Computed values

Q: What does DFT (LDA) give for P substituting for Ge in GeAs2Te4 [R-3m] (1 in 4) (remark: doubtful: it includes the strain energy of another functional's geometry)?
A: The energy of substitution is 1.2 eV.

Task: estimate the DFT-PBEsol result for a neutral tungsten monovacancy (next to 4 Mo and 4 W) in rhombohedral W₅Mo₂ [No. 166] (periodic cell with 28 atoms).
Answer: mean density of states in a window of roughly ±0.4 eV centred on EF 0.525 states/eV per atom

Task: estimate the DFT-PBEsol result for rhombohedral TiCo₂Al₂(11-20) [No. 160] (8.2 Å thin film).
Answer: mean nearest-neighbour (NN) spacing 2.304 Å, film thickness (nucleus to nucleus) 7.415 Å and min. internuclear distance 2.171 Å

Task: estimate the DFT-PBEsol result for a film, in (11-20) orientation, of Ni₂Ga₂Al (with a thickness of about 8 Å, orientation given in the ordered crystal's own axes).
Answer: unit-cell edge length a 4.828 Å, cell length b 6.944 Å, mean nearest-neighbour (NN) spacing 2.385 Å and vertical distance between the top and bottom atoms 6.134 Å

Q: What does DFT-HSE06 give for a neutral Ge vacancy (site 2 of 8) in Sn7SiGe8 [P1] (32-atom cell)?
A: The calculated energy separation between the highest filled and lowest empty states is 0.000 eV.

Q: What does r²SCAN+D3(BJ) give for the neutral bismuth self-interstitial in rhombohedral Mg₂RhBiO₆ [No. 146] (40-site supercell, all Δμ = 0 relative to the elemental phases)?
A: The ΔEf is 2.1 eV.

Task: estimate the GW (G₀W₀@HSE06) result for monoclinic SrCaAuP [No. 8].
Answer: calculated VBM–CBM gap 1.1 eV

Task: estimate the DFT-PBEsol result for a tungsten substitutional on hafnium (15-fold site) in orthorhombic Hf₃AlN [No. 63] (1/18 substitution).
Answer: energy of substitution 1.5 eV

Q: What does DFT-PBEsol give for the (100) surface of Mg5S4Se [I4/mmm] (3.7 Å film)?
A: The EA is 3.4 eV.

Q: What does rVV10 give for S substituting for Cl (site 2 of 3) in La2H2Cl3I [P3m1] (1 in 12)?
A: The energy of substitution is 3.0 eV.

Q: What does EAM (force field) give for monoclinic Pd₂Au₂Ag₃ [No. 12]?
A: The K0 is 148 GPa.

Task: estimate the PBEsol+DMFT result for SrPd4Ag [F-43m].
Answer: largest lasting magnetic moment of any d shell in the paramagnetic regime 0.054 μB and maximum equal-time d-shell moment 0.586 μB

Task: estimate the DFT-r2SCAN result for CsSnSe3 [P-1].
Answer: unit-cell edge length a 7.160 Å, cell length b 7.692 Å, cell parameter along the c axis 8.084 Å, D_calc 4.460 g/cm³, mean nearest-neighbour (NN) spacing 2.752 Å and average distance from Sn to its 5 nearest neighbors 2.643 Å
When it is measured, the density is 4.762 g/cm³ (triclinic, single crystal, X-ray density).

Q: What does DFT-PBEsol give for a neutral ruthenium-on-magnesium antisite in cubic MgVRuCo [No. 216] (periodic cell with 32 atoms)?
A: The mean density of states in a window of roughly ±0.4 eV centred on EF is 0.633 states/eV per atom, the near-EF spin polarization is 6.69 %, the net spin magnetisation per cell is 2.343 μB and the maximum site-projected spin moment is 0.480 μB.

Q: What does DFT-HSE06 give for N substituting for O (next to 2 Ir and 1 Ru) in RuIrO4 [Cmmm] (1 in 16)?
A: The mean density of states in a window of roughly ±0.4 eV centred on EF is 0.270 states/eV per atom.

Task: estimate the DFT-r2SCAN result for hexagonal Hf₃C [No. 182].
Answer: mean density of states in a window of roughly ±0.4 eV centred on EF 0.794 states/eV per atom, Hill shear modulus 70.40 GPa, E_VRH 182.7 GPa, elastic constant C11 252.2 GPa, elastic constant C12 107.0 GPa and elastic constant C13 90.08 GPa

Task: estimate the DFT-HSE06 result for tetragonal Mo₃Cr₄ [No. 139].
Answer: calculated VBM–CBM gap 0.0 eV

Task: estimate the r²SCAN+SOC result for hexagonal Ca₃Au₂AgIn₃(10-10) [No. 189] (20.5 Å thin film) (remark: doubtful).
Answer: mean density of states in a window of roughly ±0.2 eV centred on EF 0.424 states/eV per atom

Task: estimate the DFT-r2SCAN result for a neutral magnesium monovacancy in cubic MgCo [No. 227] (periodic cell with 24 atoms) (remark: doubtful).
Answer: net spin magnetisation per cell 20.23 μB

Task: estimate the DFT (LDA) result for the (110) surface of CsCl-type LaTl [Pm-3m] (8.3 Å film) (remark: doubtful: it includes the strain energy of another functional's geometry).
Answer: surface energy 0.9 J/m2

Q: What does DFT-PBEsol give for a neutral titanium monovacancy in tetragonal ScTi₂Al₄ [No. 139] (28-site supercell, all Δμ = 0 relative to the elemental phases)?
A: The ΔEf is 2.4 eV.

Task: estimate the PBEsol+U result for the neutral zinc self-interstitial in orthorhombic ZnV₂O₆ (zinc metavanadate) [No. 38] (periodic cell with 36 atoms).
Answer: calculated energy separation between the highest filled and lowest empty states 0.628 eV

Q: What does r²SCAN+rVV10 give for a cadmium substitutional on copper in rhombohedral Ag₃CuF₈ [No. 166] (1/4 substitution)?
A: The net spin magnetisation per cell is 3 μB and the maximum site-projected spin moment is 1.077 μB.

Task: estimate the rVV10 result for a neutral titanium monovacancy in triclinic Zr₂Ti₂Se₅Te₃ [No. 1] (periodic cell with 36 atoms).
Answer: mean density of states in a window of roughly ±0.4 eV centred on EF 0.371 states/eV per atom

Q: What does DFT (LDA) give for tetragonal HfTaSi(100) [No. 129] (9.5 Å thin film)?
A: The mean density of states in a window of roughly ±0.2 eV centred on EF is 0.822 states/eV per atom.

Task: estimate the HSEsol+SOC result for hexagonal Rb₃OI(11-20) [No. 194] (11.6 Å thin film).
Answer: calculated VBM–CBM gap 1.6 eV

Q: What does DFT-r2SCAN give for monoclinic Co₆Pt₂Ni [No. 12]?
A: The calculated VBM–CBM gap is 0.0 eV.

Task: estimate the DFT-PBEsol result for Sn2GeSi3C2 [Pm].
Answer: 589 nm reflectivity 45.42 %, RI at 589 nm 4.349, imaginary refractive index (589 nm) 1.805, RI at 193 nm 1.038 and imaginary refractive index (193 nm) 2.565

Task: estimate the PBE0 result for orthorhombic Cs₂PdS₂ [No. 71].
Answer: calculated maximum gap around the Fermi energy 2.993 eV and calculated energy separation between the highest filled and lowest empty states 2.993 eV

Task: estimate the DFT-r2SCAN result for an iron substitutional on cadmium in cadmium germanium diphosphide chalcopyrite (1/8 substitution).
Answer: net spin magnetisation per cell 4 μB and maximum site-projected spin moment 3.274 μB

Q: What does DFT-HSE06 give for triclinic MgCd₅S₂Te₄ [No. 1]?
A: The calculated maximum gap around the Fermi energy is 1.258 eV and the calculated energy separation between the highest filled and lowest empty states is 1.258 eV.

Task: estimate the r²SCAN+SOC result for Sr2Ca2MgIn3 [R3m] (remark: doubtful: it includes the strain energy of another functional's geometry).
Answer: formation energy per atom -0.5 eV per atom